Calculations on a Ga atom (bonded to 5 O at 1.92 to 1.99 Å) (the lower in coupling of 2 such) in amorphous Ga2O3 (a-Ga2O3) (sample 2, generated by quenching, no defect introduced) with LAK on r²SCAN geometries (remark: such values missed their lab check; a learned potential made the glass) yield a ⁷¹Ga quadrupolar coupling constant C_Q of -13.7 MHz.